Simulation summary

Within ωB97M-V/SMD//B3LYP-D4 with no outer waters, aqueous-phase [Ru(C$_{4}$H$_{13}$N$_{3}$)(H$_{2}$O)$_{3}$]3+ (octahedral, doublet, ligand bound by 3 amine N; ligand, in any protonation state: diethylenetriamine) is found to have a lowest Wiberg bond order from Ru to the ligand's amine N of 0.50, a highest Wiberg bond order from Ru to the ligand's amine N of 0.51 and a Wiberg bond order from Ru to water of 0.30.